When the (11-20) surface of BaSrTe2 (R-3m) (9.6 Å film) is calculated with HSE06, the computed band gap is 2.4 eV.